We ran a mean-field microkinetic model on r²SCAN+rVV10//rev-vdW-DF2 (worse than guessing on published processes) on Ni grown on Ni(111) by thermal ALD with NiCp2 as the precursor and CH3CH2I then H2 as sequential co-reactants (doses: 10 Pa for 2 s then 100 Pa for 10 s then 100 Pa for 10 s, with 5 s purges) (remark: this model missed its lab check; the model has no sink for the precursor's carbon, so any that stays limits growth; no sign that the precursor is stable; the window has gaps) and found that its upper bound of the ALD temperature window, 50–400 °C scan is 400 °C. We ran a mean-field microkinetic model on r²SCAN+rVV10//rev-vdW-DF2 (worse than guessing on published processes) on thermal ALD of Ir on Ir(211) using sequential pulses of Ir(EtCp)(COD), O3 and H2 (doses: 10 Pa for 2 s then 100 Pa for 10 s then 100 Pa for 10 s, with 5 s purges, cod: 1,5-cyclooctadiene) (remark: this model missed its lab check; every site acts as a step edge in the model; the precursor already loosens a ligand as it lands; the model has no sink for the precursor's carbon, so any that stays limits growth; no sign that the precursor is stable) and found that its upper bound of the ALD temperature window, 50–400 °C scan is 400 °C.